{"compound": "ZnSnBi2", "space_group": "No. 122", "system": "(110) surface, 6.9 Å film", "method": "DFT (r2SCAN)", "calculated energy gap [eV]": 0.0}
{"compound": "Fe2Co2Al7", "space_group": "No. 12", "method": "DFT (PBEsol)", "unit cell dimension a [Å]": 6.106, "length of lattice vector b [Å]": 7.385, "unit-cell edge length c [Å]": 6.438}